Simulation summary

monoclinic RhRu₅ (space group C2/m), (100) surface plane, 19.6 Å film | PBEsol | mean nearest-neighbour distance: 2.612 Å | distance between the top and bottom atomic planes of the slab: 17.33 Å | shortest interatomic distance d_min: 2.567 Å
monoclinic Cd₃S₂Se (space group Cm) | PBE+D3(BJ) | volume: 27 A^3/atom
orthorhombic ordered W₀.₅Mo₀.₅Se₁.₅Te₀.₅ (space group Pmc2₁), sheet, 1 layer | HSE06@PBE | calculated energy gap: 1.9 eV
orthorhombic Ga₂Pt₂ScTa (space group Pmc2₁) | LAK | average DOS within approximately ±0.4 eV of the Fermi level: 0.577 states/eV per atom
monoclinic Ag₃BiIn₂O₆ (space group C2/m), (010) surface plane, 15.3 Å film | PBEsol0 | E_vac − E_CBM: 2.7 eV
orthorhombic Cd₂O₄Sn (space group Pbam), (010) surface plane, 10.0 Å film | LDA | E_vac − E_CBM: 5.6 eV
rhombohedral S₂W, sheet, 3 layers | r2SCAN+D3(BJ) | directionally averaged hole effective mass (harmonic mean): 0.748 m_0
monoclinic CoFeSi₄ (space group C2/m), (001) surface plane, 19.3 Å film | PBEsol (remark: doubtful) | electron work function: 4.8 eV
B2 ClCs, neutral oxygen interstitial defect, 32-atom cell | PW91 | calculated widest DOS gap near the Fermi level EF: 3.513 eV | calculated HOMO-LUMO energy gap ΔEHL: 3.513 eV [experiment: undoped ClCs (Pm-3m): band gap = 8.0 eV]
GaAlPSb (space group Pmm2), neutral Cu interstitial, 32-atom cell, from the pure elements | PET-OMat-S (machine-learned potential) | defect formation enthalpy ΔHf: 1.2 eV
cubic BaO₃Zr, substitutional nitrogen impurity at the oxygen site, 16.7% N | PBEsol (remark: doubtful) | largest single-site spin moment (m_max): 0.518 μ_B
S₂Ta, sheet, under +4% of biaxial strain in its plane | PBE | a-axis lattice constant: 3.475 Å | out-of-plane distance between the outermost atoms: 3.049 Å
wurtzite GaAs (space group P63mc), (11-20) surface, 6.0 Å film | r2SCAN (remark: doubtful: it includes the strain energy of another functional's geometry) | E_surf: 0.7 J/m² [experiment: GaAs (zinc-blende, F-43m): surface energy = 0.86 J/m² ((110) face)]
zinc-blende SiGe (space group F-43m) | PBE | calculated direct gap Eg,dir: 1.819 eV
trigonal ordered In₀.₇₅Ga₀.₂₅S (space group P3m1), substitutional tin impurity at the indium site (site 3 of 3), 1 in 12 | r2SCAN+rVV10 (remark: doubtful: it includes the strain energy of another functional's geometry) | substitution energy: 1.7 eV
orthorhombic O₆PbSrTiZr (space group Pmm2) | MACE-MPA-0+D3(BJ) (machine-learned potential) | volume: 14 A^3/atom